Calculated properties

Formula & System & Functional & Remark & Result \\
\hline
pristine W(110) & one impact of a neutral 15 eV Ar atom, perpendicular incidence, nominal impact point 0.1 Å from the topmost W, incidence axis 0.10 Å from W in the top layer and 1.48 Å from W 2.1 Å below that layer, T$_s$ = 0 K, depth zero at the host's topmost atom and increasing into the bulk & r2SCAN molecular dynamics & one trajectory, not a mean & depth of the projectile (at 51 fs) -2.16 Å; depth of the projectile (at 61.7 fs) -2.81 Å; depth of the projectile (at 72.2 fs) -3.46 Å \\
bare (100) face of Si with tilted dimers in p(2×2) periodicity & one impact of a neutral 5 eV Cl atom, perpendicular incidence, nominal impact point 0.1 Å from the topmost Si, incidence axis 0.10 Å from Si in the top layer and 1.82 Å from Si 1.4 Å below that layer, T$_s$ = 0 K, depth zero at the host's topmost atom and increasing into the bulk & r2SCAN molecular dynamics & one trajectory, not a mean & depth of the projectile (at 1.3 fs) -3.78 Å; depth of the projectile (at 12.4 fs) -3.15 Å; depth of the projectile (at 22.8 fs) -2.51 Å; depth of the projectile (at 32.3 fs) -1.88 Å; depth of the projectile (at 38.6 fs) -1.54 Å; depth of the projectile (at 67.6 fs) -1.28 Å \\